Computed values

According to r²SCAN, cubic perovskite AlBiO3 in Pm-3m (at 10 GPa) has an atomic volume of 10.2 Å3/atom. At the PBEsol level, HfVS4 in Pc shows an average first-shell bond length around the S site of 2.451 Å. According to LDA, Zn3InAlO6 in R3m (-0.5% biaxial strain parallel to (0001)) has a computed smallest direct gap of 1.410 eV. According to revPBE+D3(BJ), SrO (strontium monoxide) in Fm-3m (fixed BaO cell) has an orientationally averaged effective hole mass (harmonic average) of 0.929 m_e, a polycrystalline shear modulus in the Voigt-Reuss-Hill approximation of 25.76 GPa, a modulus of elasticity (Hill average) of 58.23 GPa, an elastic stiffness coefficient c11 of 38.76 GPa and an elastic stiffness coefficient c12 of 19.99 GPa. When unstrained SrO (cubic, Fm-3m) is measured, the Young's modulus is 143 GPa (polycrystal, 293 K, isotropic average from single-crystal data). When unstrained SrO (rocksalt, Fm-3m) is measured, the shear modulus is 59 GPa. According to PET-OMAD-S (machine-learned potential), SiGe in Pmma (-3% biaxial strain in the (010) plane) has an energy relative to the unstrained structure of 18.85 meV per atom and a half-trace of the in-plane stress tensor (compression negative) of -4.722 GPa. At the PBE level, pyrochlore lutetium dititanate in Fd-3m (-3% biaxial strain parallel to (001)) shows a computed band-gap energy of 2.27 eV. According to WC, a sheet of Pt3SeS5 (in-plane εxx = εyy = +0.75%) has a computed smallest direct gap of 1.811 eV. At the LDA level, Mg2PtO4 in Imma (uniaxial [001] strain of -2.25%) shows a first-shell O bond distance (max.) of 2.076 Å and an average strain perpendicular to the loading direction of 0.802 %. According to SCAN, M'-type dysprosium orthotantalate (uniaxial [010] strain of -1%) (remark: not the ground state) has a maximum atom-resolved spin moment of 4.911 μ_B. At the PBE level, LiCNi3 in Pm-3m (remark: without LO-TO splitting) shows a highest-frequency Γ mode without LO–TO splitting of 611 cm-1. According to HSE06@PBE, LiCl (lithium chloride) in P63mc (sheared by +4.5% between the [0001] and [11-20] axes) has a computed band-gap energy of 7.26 eV. In the lab, unstrained LiCl (Fm-3m) shows a band gap of 9.5 eV (approximate, exciton absorption not clearly separated, optical absorption). According to PBEsol, NiAl3 (nickel trialuminide) in R-3m (-0.75% biaxial strain parallel to (0001)) has an atomic volume of 14.1 Å3/atom.